Calculated properties

Task: estimate the DFT-r2SCAN result for Y4Pd3Ga [Pmm2].
Answer: n(Y 4d) per atom summed over filled states 1.9, Y 4d-band center vs. E_F (occupied states) -2.13 eV, n(Pd 4d) per atom summed over filled states 9.3, Pd 4d-band center vs. E_F (occupied states) -3.47 eV, n(Ga 4s) per atom summed over filled states 1.2 and Ga 4s-band center vs. E_F (occupied states) -6.36 eV

Task: estimate the DFT-r2SCAN result for Sc3AlO [Pm-3m].
Answer: volume-specific absorption cross-section σ_abs/V of a small sphere in H₂O (400–700 nm) 16 μm²/μm³ and volume-specific absorption cross-section σ_abs/V of a small sphere in H₂O (700–1350 nm) 3.8 μm²/μm³